Simulation summary

| Crystal | Space group | Theory | Theoretical bandgap energy [eV] |
|---|---|---|---|
| orthorhombic Ga2Co2Sr | Fddd, no. 70 | HSEsol | 0.27 |